Calculated properties

| crystal | symmetry | system | theory | remark | result | experiment |
|---|---|---|---|---|---|---|
| Al4GaP3As2 | #44 | - | GGA-PBE | - | bulk elastic modulus 75 GPa | - |
| Mn2P2As3Br2Cl | #8 | - | rev-vdW-DF2 | - | mass density 4.446 g cm⁻³; nearest-neighbor distance averaged over all atoms 2.453 Å; cell parameter a 6.812 Å; cell length b 11.64 Å; unit-cell parameter c 5.573 Å; ∠(a, c) of the conventional cell 90.24 deg | - |
| halite (NaCl) | - | neutral lithium at an interstitial site (Li_i), supercell of 32 atoms | r²SCAN+rVV10 | - | calculated max. energy gap near E_F 5.880 eV; calculated HOMO-LUMO energy gap ΔE_HL 0.000 eV | undoped NaCl (Fm-3m): band gap = 8.6 eV (298 K) |
| ZrHf3S4Se4 | #6 | two-dimensional crystal, 2 ML | PBE+D3(BJ) | - | conduction band minimum below the vacuum level 5.23 eV | - |
| MoTiS2Se2 | #187 | neutral molybdenum on the titanium site (Mo_Ti), supercell of 24 atoms | LDA | - | density of states within about 0.4 eV of the Fermi energy 0.438 states/eV per atom | - |
| Zn2SSe | #156 | - | PBEsol+D3(BJ) | doubtful: it includes the strain energy of another functional's geometry | formation energy -0.72 eV atom⁻¹ | - |
| ZrTiSn2S8 | - | sheet | LAK | - | valence band maximum below the vacuum level 6.99 eV | - |
| LiSrTiH6 | F-43m | Zn substituting for Li, 1 in 4 | r²SCAN | - | net spin magnetisation per cell 5 Bohr magnetons; maximum atom-resolved spin moment 0.673 Bohr magnetons | - |